An O atom (bonded to 1 Ga and 3 Zn at 1.87 to 2.03 Å) in amorphous indium gallium zinc oxide with an atomic ratio of In:Ga:Zn = 1:3:6 (quenched structure 8, no defects) was studied in r2SCAN with semicore states (remark: such values missed their lab check; a learned potential made the glass), where its ¹⁷O NMR quadrupolar coupling parameter C_Q equals -2.12 MHz.
The etch step (*Si)GeCl3 → *SiCl + GeCl2(g) (GeCl2 leaving; once the site has reacted with 2 Cl2) on Si₀.₅Ge₀.₅(100)-2×1 with one Cl saturating the dangling bond of each dimer atom (at the Ge that starts bonded to Cl at 2.18, Cl at 2.18, Cl at 2.20, Cl at 2.77 and Si at 2.53 Å, whose 2.18 Å bond breaks, whose 2.53 Å bond breaks, 1.22 nm² cell) was studied in r2SCAN+rVV10 (remark: not checked against measurements; includes the strain of a crowded layer; may include the relief of strain in an etched pit; one random arrangement of the alloy; other bonds change too), where its ΔE to the adsorbed products, before desorption equals -0.56 eV.
an intermediate in the gas-phase ligand-exchange reaction TaHI₄ + AlH₃ → TaH₂I₃ + AlH₂I (spin multiplicity 1, containing both the breaking and the forming bonds) was studied in ωB97X-D3(BJ), where its Ta-I bond length (bond that breaks during the reaction) equals 2.82 Å, its Mayer bond order (MBO) of the Ta–I bond cleaved during the reaction equals 0.71, its Al-H bond length (bond that breaks during the reaction) equals 1.70 Å, its Mayer bond order (MBO) of the Al–H bond cleaved during the reaction equals 0.39, its Ta-H bond distance (bond that forms during the reaction) equals 1.86 Å and its Mayer bond index of the Ta-H bond that the reaction creates equals 0.51.
InAs (F-43m) with Zr on 3.12% of the In sites (5.6×10²⁰ cm⁻³) (periodic array of neutral dopants, at the undoped r2SCAN+rVV10 lattice, site symmetry 222, no spin-orbit coupling) was studied in r2SCAN meta-GGA (remark: not checked against measurements; another form is close in energy, and other methods may prefer it; dopant states pin the Fermi level, so the carrier count is an estimate), where its Zr d-band center (minority spin, in the conduction band) relative to the valence band maximum equals 1.94 eV, its bottom of the minority-spin zirconium d level in the conduction band above the valence band edge equals 1.64 eV, its upper band edge of the Zr d level (minority spin) in the CB above the VB edge equals 2.31 eV, its occupancy f of the Zr-d level in the CB (minority spin) equals 0.0 % and its Zr-projected weight of the minority-spin Zr d level within the conduction band equals 38 %.
The ligand transfer F* + Al(CH3)3 → CH3* + AlF(CH3)2, which hands CH3 to a top Hf atom (originally bonded to 5 F and 3 O; already with 1 CH3 in place of as many F) on fluorinated (1̄11) surface of monoclinic HfO₂ with 18.3 F atoms per nm² (surface unit cell of 1.31 nm²) was studied in r2SCAN+rVV10 (remark: the starting surface has a lower form; the surface is metastable, as it has a lower form), where its r(C-Hf) at the TS, bond formed equals 2.59 Å, its r(Al-F) at the TS, bond formed equals 1.92 Å, its Al-C separation at the saddle point (bond broken in the reaction) equals 2.10 Å, its F-Hf separation at the saddle point (bond broken in the reaction) equals 2.06 Å and its lower bound on the imaginary frequency of the transition state equals 266 cm-1.
The band of the antisymmetric N-H stretch of NH2 bonded to Hf (3 modes per cell) at the reacting site before the step N-H* + N-Hf(NH2)3* → (N)2Hf(NH2)2* + NH3 (earlier: HfCl4 binds at N-H and loses Cl as HCl, then NH3 replaces the grafted group's Cl with NH2, releasing HCl (three times)) on β-Si3N4(0001) with 6.0 NH2 and 6.0 NH per nm² (1.5 nm² cell) was studied in DFT (PBEsol) (remark: such values missed their lab check in r2SCAN+rVV10), where its harmonic freq. (intensity-weighted avg.) equals 3484 cm-1.
Within HSE06 hybrid DFT, iron substituting for gallium near the interface of amorphous Al₂O₃ on amorphous InGa₃Zn₂O₈ (0.4 Å from interface 1 in a-InGa₃Zn₂O₈, coordinated by 4 O) (remark: one site in one model; the glass itself may hold the carrier; includes a wider rearrangement of the stack; not converged with the cell's size; an unsure charge correction; includes rebonding) is found to have a vertical transition level relative to the a-InGa₃Zn₂O₈ valence band maximum, q = +1 → 0 of 3.54 eV, a Franck-Condon relaxation energy in charge state 0 after the vertical transition from +1 of 1.63 eV and a configuration-coordinate difference ΔQ between the +1 and 0 charge states of 34.3 amu^½ Å.
A Cr_Ti center in rutile TiO₂ (P4₂/mnm, #136) (total spin moment of 0 μB in the +2 charge state and 1 μB in the +1 charge state) was studied in HISS (remark: a lower electronic state was found; depends on the cell's size; from an extrapolated curve; such barriers missed their lab check, and real ones can be far lower), where its E_b,n (classical, CC diagram, q = +2 before capture) equals 2.09 eV.